{"formula": "HfZrO4", "sg": "#7", "case": "H_i–La_Hf pair, polar orthorhombic phase, Hf and Zr in alternate (001) planes, charge -1, spin 1/2, about C1 symmetry, nucleus: Zr with 7 O at 2.07 to 2.30 Å, with the most spin", "xc": "r2SCAN on HSE06 geometries", "remark": "hardly checked against measurements for such a metal; this charge is never the stable one; much of the isotropic part may be the PAW potential's error; the isotropic part is numerically unsure by about 3 MHz; the orbital term is left out, and may be large; the isotropic part lacks core polarization; in a test radical the isotropic part was over 25% off the all-electron value", "⁹¹Zr Fermi contact term A_iso [MHz]": 11.0}
{"formula": "threefold-coordinated Ge with two Si and one Ge neighbours and an unpaired dangling bond, near SiO2 on relaxed Si0.75Ge0.25(001)", "case": "0.9 Å into the Si0.75Ge0.25 from interface 1, total charge 0, reaction: Ge-H → bare Ge + H in a nearby bond", "xc": "HISS + transition-state theory with a kT/h prefactor", "remark": "one path at one site in one model; more than one step, with one saddle converged; the products have a lower arrangement; the same calculation in HSE06 missed its lab check", "log10 of the ZPE-corrected reverse rate constant in s⁻¹ at 125 °C": 9.1, "log10 of the ZPE-corrected reverse rate constant in s⁻¹ at 400 °C": 10.9}
{"formula": "CH3CH(CH3)OH adsorbate on Rh(111) precovered with ethylcyclopentadienyl at an areal density of 1.9 nm⁻²", "case": "lateral cell area: 1.57 nm²", "xc": "rev-vdW-DF2", "adsorbate net charge from Bader charge analysis [e]": -0.02, "change in surface work function after adsorption [eV]": -0.10, "maximum harmonic vibrational wavenumber of the adsorbate [cm-1]": 3339}
{"formula": "CuAu-ordered GaAlAs2", "sg": "P-4m2", "case": "Re on Al's site, an ordered alloy", "xc": "G0W0 from r2SCAN + r2SCAN relaxation energies", "remark": "spin-orbit coupling matters here, and is left out; less sure for a partly filled d or f shell; a charge may not be stable; not converged with the cell's size; not checked against measurements", "acceptor ionization energy (0/-1) [eV]": 1.87}
{"formula": "lanthanum and tantalum co-doped Hf0.5Zr0.5O2, monoclinic P21/c polymorph, 6.25% and 6.25% of cation sites respectively", "case": "lattice-matched to the polar phase's (001) plane under -2% biaxial strain, own minimum-energy orientation, cation disorder from a single Hf14Zr14La2Ta2O64 SQS", "xc": "r2SCAN+rVV10", "mean bond length of hafnium atoms [angstrom]": 2.108}
{"formula": "Cl elimination from adsorbed SiCl2I2 to adsorbed SiClI2 on Si-terminated ZrSi2(021) (lattice axes c < a < b)", "xc": "optB88-vdW//rev-vdW-DF2", "remark": "the same calculation in rev-vdW-DF2 missed its lab check; the path may rise further; only an estimate, as no saddle converged", "activation energy from the adsorbed reactant [eV]": 0.09, "energy of the activated complex relative to the reactant in the gas phase [eV]": -0.69}
{"formula": "CuAu-I ordered InGaAs2", "sg": "P-4m2", "case": "Pd on Ga's site, an ordered alloy, in its lowest form at each charge", "xc": "HSE", "remark": "the spin is unsure; not checked against measurements", "trace of the relaxation volume tensor for q = +1, EF at the VBM [Å³]": -2.2, "trace of the relaxation volume tensor for q = +1, EF at the CBM [Å³]": 14.4, "dE_f/dε_∥ ((001) biaxial strain, tension positive, charge state +1, EF = E_VBM) [meV/%]": -88, "formation energy change per unit tensile strain under uniaxial stress along [100] (tetragonal axes), lowest value over orientations, q = +1, EF at the valence band maximum [meV/%]": -108, "formation energy change per unit tensile strain under uniaxial stress along [100] (tetragonal axes), highest value over orientations, q = +1, EF at the valence band maximum [meV/%]": 22}
{"formula": "complex of added chlorine and a trivalent carbon center (back-bonded to three Si) near the interface in Al2O3-covered 4H-SiC(0001)", "case": "depth 1.0 Å in the 4H-SiC, Al2O3 on C-face (000-1), interface 2", "xc": "HSE", "remark": "one site in one model", "net spin magnetic moment in charge state 0 [μ_B]": 0.00, "closest-neighbor bond length of the Cl atom, to C, charge state 0 [angstrom]": 1.796, "q_IAO(Cl), charge state 0 [e]": 0.13}
{"formula": "a 2-atom Au cluster on hydroxylated monoclinic HfO2(-111), with 2.3 terminal OH and 2.3 bridging OH per nm²", "case": "lowest form found, unreacted with the surface", "xc": "r2SCAN+rVV10", "remark": "this method missed its lab check", "Eb = [n E_adatom/slab − E_cluster/slab − (n − 1) E_slab]/n [eV]": 1.25, "energy to remove one atom from the cluster as an isolated adatom [eV]": 2.50, "excess energy per atom relative to the bulk metal [eV]": 1.29, "cluster binding energy per atom with respect to atoms in vacuum (> 0 if bound) [eV]": 2.53}
{"formula": "SiH2Cl2 adsorbed on Si-terminated NiSi2(111) precovered with 15.6 Ni per nm²", "case": "lateral cell area: 1.15 nm²", "xc": "rev-vdW-DF2", "remark": "an adsorbed state may be short-lived; it may split as it lands", "d_min(Si–Ni), adsorbate Si to surface Ni [angstrom]": 2.30, "shortest Si(adsorbate)–Si(surface) bond length [angstrom]": 2.81, "d_min(H–Ni), adsorbate H to surface Ni [angstrom]": 1.53, "d_min(Cl–Ni), adsorbate Cl to surface Ni [angstrom]": 2.33, "r_max(Cl–Si), adsorbate-internal bonds [angstrom]": 2.20, "silicon–hydrogen bond length in the adsorbate [angstrom]": 1.77}
{"formula": "perovskite compound KTaO3", "case": "(111) thin film under +2% biaxial strain, SG Cm, pseudocubic a ≤ b ≤ c", "xc": "DFT-LDA", "remark": "the same calculation in PBEsol on the r2SCAN+rVV10 structure missed its lab check", "optical relative permittivity parallel to a": 5.54, "high-frequency dielectric constant along b": 5.54, "ε∞ along c": 5.56}
{"formula": "amorphous SrTiO3", "case": "reaction Sr-O + NH3 → Sr-NH2 + H-O of one molecule with one Sr-O bond, at one 2.41 Å bond picked for a low transition state, with the attacked Sr bonded to 7 O, and the leaving O to 2 Ti and 1 Sr at angles of 106° and 159° to the bond", "xc": "r2SCAN on r2SCAN+rVV10 geometries", "remark": "barely checked against measurements; a learned potential made the glass; other bonds change too; probably about 0.2 eV too low, to judge by coupled cluster on molecules; the search is unsure in glasses with a metal; includes the molecule's move from another atom, where it may react more easily; the attacked bond doesn't fully break", "activation energy Ea from the lowest-energy pre-reaction state at the bond [eV]": 0.76}
{"formula": "α-Al2O3", "sg": "#167", "case": "C_O–C_Al pair, charge 0, spin 1/2, about C1 symmetry, nucleus: O with 4 Al at 1.86 to 1.98 Å, 2.78 Å from the atom with the most spin", "xc": "DD-PBE0 on HSE06 geometries", "Fermi contact hyperfine coupling a_iso of ¹⁷O [MHz]": -16.9, "axial component of the ¹⁷O hyperfine tensor, (A∥ − A_iso)/2 [MHz]": -5.94, "¹⁷O quadrupolar coupling constant CQ [MHz]": 2.31, "integrated spin magnetization in the atom's Voronoi volume [electrons]": 0.035}
{"formula": "H2PO4⁻-mediated Si–N bond breaking in the Si(NH2)2F-N(SiH3)2 cluster model of silicon nitride in water", "case": "3 additional explicit H₂O, etchant at 1 mol L⁻¹, associative reaction path", "xc": "LC-ωPBE-D3(BJ)/SMD//B3LYP-D4", "remark": "this method missed its lab check", "Gibbs free energy of the reactant complex relative to the separated reactants at 25 °C [kJ/mol]": 18.9, "activation free energy ΔG‡ from the isolated reactants to TS1 at 25 °C (H transfer with formation of the Si-O bond) [kJ/mol]": 28.0, "ΔG of the first intermediate (adduct) vs. separated reactants at 25 °C [kJ/mol]": -19.3, "free energy of the hydrogen-transfer transition state TS2 with respect to the isolated reactants at 25 °C [kJ/mol]": -8.4, "G_rel of intermediate 2 (adduct, 25 °C, reference: reactants at infinite separation) [kJ/mol]": -25.0, "third transition-state free energy at 25 °C for silicon–oxygen bond formation with hydrogen transfer, referenced to infinitely separated reactants [kJ/mol]": -6.8}
{"formula": "the product complex of the gas-phase protolysis Sn(N(CH3)2)4 + HI → Sn(N(CH3)2)3I + HN(CH3)2", "case": "singlet", "xc": "ωB97X-D3(BJ)", "r_Sn–N (bond cleaved in the reaction) [angstrom]": 2.51, "Sn-N Mayer bond order (bond broken by the reaction)": 0.32, "r_H–I (bond cleaved in the reaction) [angstrom]": 3.23, "H-I Mayer bond order (bond broken by the reaction)": 0.00, "separation of the tin and iodine atoms between which the reaction forms a bond [angstrom]": 2.69, "MBO of the Sn–I bond that forms in the reaction": 0.95}
{"formula": "rutile GeO2", "sg": "#136", "case": "N_O–N_O pair, lowest-energy structure taken separately for each charge", "xc": "HSE", "remark": "its two charges lie on unlike sites or axes; not checked against measurements", "acceptor ionization energy (0/-1) [eV]": 2.15, "pressure coefficient of ε(0/-1) − EV [meV/GPa]": 4, "pressure coefficient of the (0/-1) transition level relative to the conduction band, as depth below the CBM [meV/GPa]": 48}